{"compound": "Mo-doped polar orthorhombic (Pca2_1) ZrO₂ with Mo on 12.5% of the cation sites and compensating vacancies on 6.25% of the cation sites", "system": "stress-free, one quasi-random Zr26Mo4O64 cell", "method": "LDA", "remark": "not checked against measurements; uncertain, as one strain is very soft", "Hill average of the bulk modulus, KH [GPa]": 172, "shear modulus (Voigt–Reuss–Hill average) [GPa]": 78}
{"compound": "R3m InGaZnO₄ with Hf substituted for 6.25% of the Zn atoms (7.7×10²⁰ cm⁻³)", "system": "crystal with Ga and Zn in separate layers, periodic array of neutral dopants, at the undoped r2SCAN lattice, no spin-orbit coupling", "method": "r²SCAN", "remark": "the same calculation in HSE06 missed its lab check", "theoretical change in the gap between the host-like VBM and CBM on doping [eV]": 0.035}
{"compound": "N₂O adsorbed on Ru(0001)-(2×2)-O with 0.25 ML O in hcp hollows", "system": "coverage 0.99 per nm², intact", "method": "vdW-DF2", "remark": "not checked against measurements; at best metastable, as a reacted form is lower in r2SCAN+rVV10", "adsorption energy E_ads (negative = exothermic) [eV]": -0.49}
{"compound": "conversion of [WO₄]²⁻ and H₂O₂ to [WO₃(O₂)]²⁻ and H₂O in the aqueous phase", "system": "ligand, in any protonation state: peroxide", "method": "ωB97M-V/SMD//B3LYP-D4 with 12 explicit outer waters plus a DLPNO-CCSD(T) correction found without them", "remark": "not checked against measurements, and ωB97M-V/SMD's mean absolute error on binding constants is 1.8 log units", "log Keq at 25 °C": 2.9}
{"compound": "clean InN (101̄0) facet", "system": "reaction Mg(C5H5)2(g) → MgC5H5* + C5H5* (dissociative adsorption; MgC5H5 goes to the N atom and C5H5 to the In atom) at two bonded surface atoms (bare In and bare N), 1.61 nm² cell", "method": "transition-state theory on HSE06-D3(BJ)//r2SCAN+rVV10", "remark": "r2SCAN+rVV10 missed its lab check on barriers; a higher saddle may lie on the way; the saddle covers only a later part of the step; the saddle may be that of another motion", "log k (base 10, s⁻¹) relative to an intermediate as the starting state, T = 400 °C": 6.3, "log k (base 10, s⁻¹) relative to an intermediate as the starting state, T = 550 °C": 7.5, "log k (base 10, s⁻¹) relative to an intermediate as the starting state, T = 700 °C": 8.4}
{"compound": "amorphous SiO₂ surface at a coverage of 4.1 OH per nm²", "system": "Si atom (in C5H15N2Si; bonded to 2 N and C, and to O of the surface) of the adsorbed product of the step O-H* + SiMe2(NMe2)2 → O-SiMe(NMe2)2* + CH4, coverage 0.69 per nm²", "method": "r2SCAN ΔSCF on r2SCAN+rVV10 geometries", "remark": "not checked against measurements; one small patch, and a learned potential made the glass; the surface is metastable, as it has a lower form; the product may have lower forms", "Si 2p3/2 XPS peak shift in binding energy, referenced to the Si site bonded to 2 N and 2 C in SiMe2(NMe2)2 gas [eV]": 1.11, "initial-state part of the Si 2p3/2 shift (relative to Si bonded to 2 N and 2 C in gaseous SiMe2(NMe2)2) [eV]": 1.59, "final-state (screening) part of the Si 2p3/2 shift (relative to Si bonded to 2 N and 2 C in gaseous SiMe2(NMe2)2) [eV]": -0.48}
{"compound": "neutral Ne atom interacting with a neutral Zr atom in vacuum", "system": "lowest electronic state found, head-on collision, by centre-of-mass energy", "method": "scalar-relativistic Hartree-Fock", "remark": "not checked against measurements", "distance of closest approach r0 at E = 1 eV [Å]": 2.109, "distance of closest approach r0 at E = 3 eV [Å]": 1.804, "distance of closest approach r0 at E = 10 eV [Å]": 1.490, "distance of closest approach r0 at E = 30 eV [Å]": 1.211, "distance of closest approach r0 at E = 100 eV [Å]": 0.906, "distance of closest approach r0 at E = 300 eV [Å]": 0.682}
{"compound": "CaNi₄B", "space_group": "P6/mmm", "system": "r2SCAN structure", "method": "r2SCAN + Boltzmann transport with a constant mean free path", "remark": "not checked against measurements", "three-axis-averaged transverse orbital Δρ/ρ(0) at Bℓ = 100 T nm (ℓ the mean free path) [%]": 1.6, "three-axis-averaged transverse orbital Δρ/ρ(0) at Bℓ = 1000 T nm (ℓ the mean free path) [%]": 45, "orbital LMR at B × MFP = 100 T nm (mean of three axes) [%]": 0.44, "orbital LMR at B × MFP = 1000 T nm (mean of three axes) [%]": 8.6}
{"compound": "vacancy-compensated Ge-doped Al₀.₇₅Sc₀.₂₅N in the layered hexagonal phase, kept flat, with 6.25% Ge and 2.08% vacancies per cation site", "system": "stress-free, one quasi-random Al32Sc12Ge3N48 cell", "method": "r²SCAN", "remark": "not checked against measurements", "a-axis lattice parameter [Å]": 3.398, "cell parameter c [Å]": 4.284}
{"compound": "Si(100)-(2×1), with one I on each dimer atom", "system": "etch step (*Si)2(*SiI)SiI + I2(g) → (*Si)2SiI2 + *SiI2 (I2 breaking the Si-Si dimer bond), 1.18 nm² cell", "method": "HSE06-D3(BJ)//r2SCAN+rVV10", "remark": "r2SCAN+rVV10 missed its lab check on barriers; a ligand bridges two atoms, which the equation doesn't show; a lower path may exist; includes the strain of a crowded layer; other bonds change too", "reverse activation barrier, Ea,rev [eV]": 0.76}
{"compound": "gas-phase silylation Cu(Me-amd) + SiH4 → Cu(SiH3) + HMe-amd", "system": "HMe-amd: N,N'-dimethylacetamidine, Me-amd: N,N'-dimethylacetamidinate", "method": "ωB97X-D3(BJ)", "ΔS‡(298 K, 1 bar) relative to separated reactants on the singlet surface [J/(mol K)]": -154.0, "ΔZPE‡ (singlet, relative to separated reactants) [kJ mol⁻¹]": -0.3}
{"compound": "Ta substituting for Ru in amorphous Ru₅₀Ta₅₀", "system": "mean over sites", "method": "PBEsol on r2SCAN geometries", "remark": "not checked against measurements; a learned potential made the glass; only 2 sites gave a value; sites were chosen for an easy hop of the host's atom", "impurity–vacancy binding energy with a neighboring V_Ru (positive values mean attraction) [eV]": 0.04, "migration energy for exchange with a neighbouring Ru vacancy [eV]": 0.38}
{"compound": "hydroxylated α-Al₂O₃(0001) slab bearing 15.3 bridging OH per square nanometer of surface", "system": "band of the antisymmetric Si-C stretch of CH3 bonded to Si (mixed with the rock of CH3 bonded to Si; 2 modes per cell) at the reacting site after the step O-H* + SiMe3(NMe2) → O-SiMe3* + HNMe2, 1.4 nm² cell", "method": "rev-vdW-DF2", "remark": "such values missed their lab check in r2SCAN+rVV10; the product may have lower forms", "intensity-weighted mean harmonic frequency [cm^-1]": 643}
{"compound": "the gas-phase dissociation WOF4(OMe2)⁻ → WF4(OMe2)⁻ (as loosely held pieces) + O", "method": "ωB97M-V//ωB97X-D3(BJ)", "remark": "not checked against measurements", "dissociation energy (T = 0 K) [eV]": 7.44}
{"compound": "initially pristine TiN (100), with 5.6 N per nm² replaced by O", "system": "0.71 nm² cell", "method": "r2SCAN+rVV10", "remark": "from a provisional projection", "pre-modification mean ICOHP of the back bonds to N that survive, at surface Ti that becomes bonded to 2 added O [eV]": -3.60, "mean ICOHP of remaining titanium–nitrogen back bonds after the modification at surface Ti attached to 2 added O [eV]": -3.86}
{"compound": "carbon", "space_group": "Fd3̄m", "system": "substitutional O on the C site at the 90° Shockley partial dislocation, Burgers vector 1/6⟨112⟩, line along ⟨110⟩, glide plane (111), core structure: glide set, with the double-period reconstruction, one defect per 10.1 Å of line", "method": "HSE06 on r2SCAN geometries", "remark": "not checked against measurements", "charge transition level ε(0/-1) in the bulk, relative to the VBM [eV]": 4.11, "charge transition level ε(-1/-2) in the bulk, relative to the VBM [eV]": 5.13}
{"compound": "a-In–Ga–Zn–O with cation ratio In:Ga:Zn = 3:2:1", "system": "In atom (bonded to 5 O; 3.52 Å from the defect) at an O vacancy holding one H (charge +1; as H on metal; the missing O was bonded to 2 In and 2 Ga; nearest metals Ga at 2.1 Å, In at 2.2 Å, In at 2.2 Å, Ga at 2.4 Å and In at 3.5 Å)", "method": "HSE06 on r2SCAN geometries", "remark": "such values missed their lab check, which had only other elements; a learned potential made the glass", "¹¹⁵In nuclear quadrupole coupling constant (C_Q) [MHz]": 299}
{"compound": "reactant complex of the gas-phase reaction Hf(N(CH3)2)3Cp + HOSiH2OSiH2OH → Hf(OSiH2OSiH2OH)(N(CH3)2)2Cp + HN(CH3)2", "system": "singlet; second reactant: a molecular model of a pair of neighbouring silanols; surface modeled: silica", "method": "PBE0-D3(BJ)//ωB97X-D3(BJ)", "remark": "not checked against measurements", "ΔH_298 with respect to the isolated reactants [kJ mol⁻¹]": -61.3}
{"compound": "monoclinic hafnium dioxide", "system": "Zr–O defect pair (Zr_Hf–Oᵢ), charge +2, atom: O with 2 O at 1.47 to 1.50 Å and 2 Hf at 2.27 to 2.61 Å, part of the defect", "method": "HSE06 ΔSCF on r2SCAN geometries", "remark": "such values missed their lab check", "O 1s core-level binding energy shift relative to the average over O sites in the perfect crystal [eV]": 6.03}
{"compound": "dissociation of adsorbed Si₃H₈ into adsorbed SiH₃SiH₂ and SiH₃ on Ni/Si-terminated NiSi(010) (lattice parameters b < a < c)", "method": "harmonic transition-state theory on optB88-vdW//rev-vdW-DF2", "remark": "the same calculation in rev-vdW-DF2 missed its lab check on barriers; an adsorbate has partly split", "base-10 logarithm of the forward reaction rate constant in s⁻¹ at 200 °C": 3.1, "base-10 logarithm of the forward reaction rate constant in s⁻¹ at 300 °C": 4.6, "base-10 logarithm of the forward reaction rate constant in s⁻¹ at 400 °C": 5.7}
{"compound": "hydrogen interstitial (H_i) in a-In-Ga-Zn-O with In:Ga:Zn = 10:1:1", "system": "177-atom sample no. 5", "method": "HSE06 (relaxed in HSE06)", "remark": "a learned potential made the glass; not checked against measurements; the RPA puts such levels lower in energy", "thermodynamic transition level (+1/-1) below EC (most favorable site per charge state, only hydride configurations at q = -1) [eV]": -1.36, "E_CBM − ε(+1/-1), each charge state in its own ground-state site [eV]": -1.00}
{"compound": "the aqueous cleavage of the Si-O bond of Si(OH)2F-OSi(OH)3 (a cluster model of SiO2) by H3PO4 with H3O⁺", "system": "3 further explicit waters, etchant at 1 mol/L, its parts already together, associative path", "method": "r2SCAN-D4/SMD//B3LYP-D4", "remark": "this method missed its lab check; the change with temperature is unreliable", "log10 of the Eyring rate constant per bond (s⁻¹) at 80 °C and 1 M preassociated etchant": 4.4, "log10 of the Eyring rate constant per bond (s⁻¹) at 160 °C and 1 M preassociated etchant": 3.8}
{"compound": "reaction MoO2(acac)2* + O* → MoO2(acac)* + CH3C(O)2CHC(CH3)O* on Mo(110)", "system": "acac: acetylacetonate", "method": "rev-vdW-DF2", "remark": "this method missed its lab check; the saddle has no imaginary mode on a rigid slab", "ΔE‡ from the separately adsorbed reactants [eV]": 1.61}
{"compound": "indium gallium zinc oxide", "space_group": "P2/m", "system": "N–vacancy defect pair (N_O–V_O), with its cations ordered, in its lowest form at each charge", "method": "HSE06", "remark": "not checked against measurements", "relaxation volume in charge state +1 with the Fermi level at the valence band maximum [Å3]": 3.0, "charge-state +1 relaxation volume, Fermi level pinned to the conduction band edge [Å3]": 6.7, "sensitivity of the defect formation energy to biaxial tensile strain in the (001) plane, charge state +1, electron chemical potential at the VBM [meV/%]": -87, "dE_f/dε (uniaxial stress ∥ [100], tensile ε > 0, q = +1, EF = E_VBM) [meV/%]": -68}
{"compound": "gaseous ScCl3(PH3)", "system": "name: trichloro(phosphine)scandium", "method": "B2GP-PLYP-D3(BJ)//ωB97X-D3(BJ)", "remark": "not checked against measurements", "vertical ionization energy [eV]": 10.89, "adiabatic ionization potential [eV]": 10.03, "electron affinity (vertical) [eV]": 0.20, "EA_adiab [eV]": 0.94, "VDE (anion) [eV]": 1.48}
{"compound": "elementary step Nb(CH₂)(CH₃)* + * → Nb(CH₃)* + CH₂* on Si-terminated NbSi₂(101̄2)", "method": "harmonic transition-state theory on rev-vdW-DF2", "remark": "this method missed its lab check on barriers", "base-10 logarithm of the forward reaction rate constant in s⁻¹ at 200 °C": 4.8, "base-10 logarithm of the forward reaction rate constant in s⁻¹ at 300 °C": 6.2, "base-10 logarithm of the forward reaction rate constant in s⁻¹ at 400 °C": 7.2, "base-10 logarithm of the per-site reverse rate constant in s⁻¹ at 300 °C and unit coverages": 5.3}
{"compound": "magnesium- and zirconium-codoped wurtzite AlN, with 8.33% and 8.33% of cation sites occupied, respectively", "system": "stress-free, one quasi-random Al40Mg4Zr4N48 cell, lowest unconstrained path found for polarization reversal in 48 formula units", "method": "r2SCAN+rVV10", "transition-state cell volume normalised by the number of cation sites [Å3]": 22.16, "axial ratio c/a at the transition state": 1.578, "theoretical band-gap energy (at the transition state) [eV]": 2.61}
{"compound": "gas-phase reaction SbH2(OiPr) → SbH2 + OiPr", "method": "a collision-limit estimate on r2SCAN-D4//PBE0-D3(BJ)", "remark": "not checked against measurements", "maximum possible log10 k∞ at 200 °C, k∞ in s⁻¹": -9.5, "maximum possible log10 k∞ at 300 °C, k∞ in s⁻¹": -4.6, "maximum possible log10 k∞ at 400 °C, k∞ in s⁻¹": -1.2}
{"compound": "gas-phase dissociative ionization e⁻ + ZrCp(NH2)3 → Zr(NH2)3 + Cp⁺ + 2 e⁻", "method": "B2GP-PLYP-D3(BJ)//ωB97X-D3(BJ)", "remark": "not checked against measurements", "thermodynamic threshold (T = 0 K) [eV]": 12.47}
{"compound": "rutile cell of 8 TiO₂ formula units in which zirconium replaces 1 of the titanium atoms", "system": "(001) film at -2% biaxial strain, space group C2/m", "method": "r2SCAN+rVV10", "remark": "not checked against measurements", "strain energy E_strain relative to the zero-stress cell [meV per formula unit]": 29.6, "mean of the two in-plane principal stresses (tension taken as positive) [GPa]": -7.8}
{"compound": "β-Si3N4(0001) with 6.0 NH2 and 6.0 NH per nm²", "system": "Cl atom (bonded to Si; Cl-Si 2.28 Å; one of 2 alike) of intact adsorbed Si2Cl6, coverage 0.67 per nm²", "method": "HSE06 ΔSCF on r2SCAN+rVV10 geometries", "remark": "its lab check passed, but had no case like this", "Cl 2p3/2 binding energy (referenced to the vacuum level of the adsorbate-free surface, calibrated to one measured line) [eV]": 202.28}
{"compound": "zirconium mononitride", "space_group": "Fm3̄m", "system": "Zn incorporated on the N sublattice (Zn_N)", "method": "r²SCAN", "remark": "not checked against measurements", "dissolution energy of Zn with bulk Zn and N₂ as reference states [eV]": 6.64}